Computed values

Cd4ZnSeTe4 (space group I-4m2) was studied in PBEsol+U, where its hole mass (harmonic mean over directions) equals 0.137 m_e.
Within optPBE-vdW, tetragonal MgCu$_2$SnSe$_4$ (space group #111) (remark: doubtful: the average over energy may be far from the value at the Fermi level itself, and can even change the other way) is found to have a density of states within about 0.4 eV of the Fermi level of 0.252 states/eV per atom.